First-principles data

r²SCAN predicts that tetragonal RuAl2 [I4/mmm, no. 139] (+0.5% axial strain in the [001] direction) has a unit cell dimension a of 3.118 Å, a c-axis lattice parameter of 8.481 Å, a ρ_calc of 6.247 g/cm³, an avg. NN distance rNN of 2.584 Å, a shortest bond length from Al to its first coordination sphere of 2.584 Å and a distance from Al to its farthest first-shell neighbor of 3.118 Å. As measured, unstrained RuAl2 (Fddd) has a density of 6.206 g/cm³ (X-ray).